When polar orthorhombic (Pca21) ZrO2 with Sc on 9.38% of the cation sites and V on 9.38% of the cation sites (stress-free, one quasi-random Zr26Sc3V3O64 cell) is calculated with r2SCAN+rVV10 (remark: not checked against measurements), the Hill bulk modulus is 176 GPa and the Hill shear modulus is 67 GPa.
When ZrO2:Pb (Pca2₁, 6.25% cation-site substitution, 3.12% of O sites vacant for charge balance) (stress-free, Zr30Pb2O62 SQS supercell, one configuration) is calculated with DFT-LDA (remark: not checked against measurements), the Hill bulk modulus is 191 GPa and the Hill shear modulus is 96 GPa.
We ran r2SCAN+rVV10 on polar orthorhombic ZrO2 whose cation sites are 12.5% La and 6.25% Ti, with 3.12% of the O sites vacant to compensate (stress-free, Zr26La4Ti2O62 SQS supercell, one configuration) (remark: not checked against measurements; the polar phase is strongly distorted) and found that its Hill bulk modulus is 185 GPa and its Hill shear modulus is 69 GPa.
When polar orthorhombic ZrO2 whose cation sites are 3.12% Al and 3.12% Ga, with 1.56% of the O sites vacant to compensate (stress-free, Zr30AlGaO63 SQS supercell, one configuration) is calculated with r²SCAN (remark: not checked against measurements), the Hill bulk modulus is 191 GPa and the Hill shear modulus is 84 GPa.
When polar orthorhombic ZrO2 (space group Pca2_1) with 6.25% of the cations replaced by La and 3.12% by Mo (stress-free, Zr29La2MoO64 SQS supercell, one configuration) is calculated with r2SCAN+rVV10 (remark: not checked against measurements), the Hill bulk modulus is 177 GPa and the Hill shear modulus is 95 GPa.
When P42/nmc tetragonal ZrO2 containing 3.12% gallium and 3.12% tantalum on the metal sites (stress-free, Zr30GaTaO64 SQS supercell, one configuration) is calculated with r2SCAN+rVV10 (remark: not checked against measurements), the Hill bulk modulus is 189 GPa and the Hill shear modulus is 67 GPa.
We ran r2SCAN+rVV10 on the P21/c monoclinic phase of ZrO2 with Ca dopants on 6.25% of cation sites and W co-dopants on 6.25% (stress-free, Zr28Ca2W2O64 SQS supercell, one configuration) (remark: not checked against measurements) and found that its Hill bulk modulus is 154 GPa and its Hill shear modulus is 87 GPa.
When polar Pca2₁ ZrO2 with cation-site Gd and anion-site F fractions of 12.5% and 6.25% respectively (stress-free, Zr28Gd4O60F4 SQS supercell, one configuration) is calculated with GGA-PBEsol (remark: not checked against measurements), the Hill bulk modulus is 198 GPa and the Hill shear modulus is 93 GPa.
We ran r2SCAN+rVV10 on HfO2:Sc (Pca2₁, 12.5% cation-site substitution, 3.12% of O sites vacant for charge balance) (stress-free, Hf28Sc4O62 SQS supercell, one configuration) (remark: not checked against measurements) and found that its Hill bulk modulus is 219 GPa and its Hill shear modulus is 104 GPa.
When polar orthorhombic (Pca21) ZrO2 with Pr on 6.25% of the cation sites and compensating vacancies on 1.56% of the O sites (stress-free, one quasi-random Zr30Pr2O63 cell) is calculated with GGA-PBEsol (remark: not checked against measurements), the Hill bulk modulus is 195 GPa and the Hill shear modulus is 93 GPa.
We ran r²SCAN on polar orthorhombic Hf0.5Zr0.5O2 doped with 6.25% Y (cation-site basis) with both compensating (1.56%) and uncompensated (1.56%) vacancies on the O sites (stress-free, Hf15Zr15Y2O62 SQS supercell, one configuration) (remark: not checked against measurements) and found that its Hill bulk modulus is 204 GPa and its Hill shear modulus is 100 GPa.
When Nd-doped tetragonal (P42/nmc) HfO2 with Nd on 18.8% of cation sites and compensating vacancies on 4.69% of O sites (stress-free, Hf26Nd6O61 SQS supercell, one configuration) is calculated with r2SCAN+rVV10 (remark: not checked against measurements; the tetragonal cell is distorted, and is tetragonal only on average; nearer to cubic than to tetragonal), the Hill bulk modulus is 177 GPa and the Hill shear modulus is 74 GPa.
We ran GGA-PBEsol on polar orthorhombic (Pca21) Hf0.5Zr0.5O2 with Sc on 6.25% of the cation sites and F on 3.12% of the anion sites (stress-free, one quasi-random Hf15Zr15Sc2O62F2 cell) (remark: not checked against measurements) and found that its Hill bulk modulus is 210 GPa and its Hill shear modulus is 106 GPa.
When tetragonal (P42/nmc) HfO2 with Ce on 6.25% of the cation sites, with the dopants filling adjacent cation planes in turn, normal to the polar phase's b axis (stress-free, Hf30Ce2O64 cell) is calculated with r2SCAN+rVV10 (remark: not checked against measurements), the Hill bulk modulus is 204 GPa and the Hill shear modulus is 69 GPa.
We ran r2SCAN+rVV10 on the P21/c monoclinic phase of ZrO2 with Ga dopants on 6.25% of cation sites and V co-dopants on 6.25% (stress-free, Zr28Ga2V2O64 SQS supercell, one configuration) (remark: not checked against measurements) and found that its Hill bulk modulus is 193 GPa and its Hill shear modulus is 78 GPa.
We ran r2SCAN+rVV10 on Hf0.5Zr0.5O2:Cr (Pca2₁, 6.25% cation-site substitution, 1.56% of O sites vacant for charge balance) (stress-free, Hf15Zr15Cr2O63 SQS supercell, one configuration) (remark: not checked against measurements) and found that its Hill bulk modulus is 208 GPa and its Hill shear modulus is 105 GPa.
When the P21/c monoclinic phase of HfO2 with In dopants on 12.5% of cation sites and Ta co-dopants on 12.5% (stress-free, Hf24In4Ta4O64 SQS supercell, one configuration) is calculated with r2SCAN+rVV10 (remark: not checked against measurements), the Hill bulk modulus is 176 GPa and the Hill shear modulus is 95 GPa.
We ran GGA-PBEsol on HfO2 with vanadium on 12.5% of its cation sites and charge-compensating vacancies on 3.12% of its cation sites, in the polar orthorhombic Pca2_1 phase (stress-free, Hf27V4O64 SQS supercell, one configuration) (remark: not checked against measurements) and found that its Hill bulk modulus is 168 GPa and its Hill shear modulus is 79 GPa.
We ran r²SCAN on Hf0.5Zr0.5O2:Er (Pca2₁, 18.8% cation-site substitution, 4.69% of O sites vacant for charge balance) (stress-free, Hf13Zr13Er6O61 SQS supercell, one configuration) (remark: not checked against measurements; the polar phase is strongly distorted; a more distorted form of the stress-free polar phase is lower) and found that its Hill bulk modulus is 200 GPa and its Hill shear modulus is 88 GPa.
We ran r2SCAN+rVV10 on polar orthorhombic ZrO2 whose cation sites are 6.25% La and 6.25% Gd, with 3.12% of the O sites vacant to compensate (stress-free, Zr28La2Gd2O62 SQS supercell, one configuration) (remark: not checked against measurements; the polar phase is strongly distorted; uncertain, as one strain is very soft) and found that its Hill bulk modulus is 192 GPa and its Hill shear modulus is 70 GPa.
When polar orthorhombic HfO2 (space group Pca2_1) with 12.5% of the cations replaced by Lu and 12.5% by Ta (stress-free, Hf24Lu4Ta4O64 SQS supercell, one configuration) is calculated with DFT-LDA (remark: not checked against measurements), the Hill bulk modulus is 229 GPa and the Hill shear modulus is 115 GPa.
We ran r2SCAN+rVV10 on the P21/c monoclinic phase of ZrO2 with Sr dopants on 3.12% of cation sites and W co-dopants on 3.12% (stress-free, Zr30SrWO64 SQS supercell, one configuration) (remark: not checked against measurements) and found that its Hill bulk modulus is 158 GPa and its Hill shear modulus is 90 GPa.
We ran DFT-LDA on Hf0.5Zr0.5O2:La (Pca2₁, 12.5% cation-site substitution, 3.12% of O sites vacant for charge balance) (stress-free, Hf14Zr14La4O62 SQS supercell, one configuration) (remark: not checked against measurements) and found that its Hill bulk modulus is 208 GPa and its Hill shear modulus is 85 GPa.
We ran r2SCAN+rVV10 on polar orthorhombic (Pca21) HfO2 with Si on 12.5% of the cation sites, with the dopants filling adjacent cation planes in turn, normal to the polar phase's a axis (stress-free, Hf28Si4O64 cell) (remark: not checked against measurements) and found that its Hill bulk modulus is 218 GPa and its Hill shear modulus is 107 GPa.